DFT (r2SCAN) gives MgTi4Se8 in No. 166 a net spin moment of 0.14 μB/atom. DFT (r2SCAN) gives Sc2CrRu3 in P63/mmc a net spin moment of 0.00 μB/atom. DFT (r2SCAN) predicts that TiFeRh2 in No. 123 has a net spin moment of 0.00 μB/atom. r2SCAN+U gives In2NpCl6 in No. 136 a net spin moment of 0.00 μB/atom. DFT (r2SCAN) predicts that Pb3Yb4O12 in P-1 has a net spin moment of 0.00 μB/atom. DFT (r2SCAN) predicts that Co3Pt2 in No. 43 has a net spin moment of 1.38 μB/atom. r2SCAN+U gives Rb2KNpCl6 in No. 14 a net spin moment of 0.40 μB/atom. DFT (r2SCAN) predicts that MgMnAu4 in No. 123 has a net spin moment of 0.00 μB/atom. r2SCAN+U+rVV10 predicts that Sr3VBr8 in C222 has a net spin moment of 0.25 μB/atom. DFT (r2SCAN) gives Sr2CuWO6 in No. 139 a net spin moment of 0.10 μB/atom. DFT (r2SCAN) predicts that TiSnSe2 in No. 194 has a net spin moment of 0.17 μB/atom. r2SCAN+U gives Mg30CoTiO32 in No. 123 a net spin moment of 0.05 μB/atom.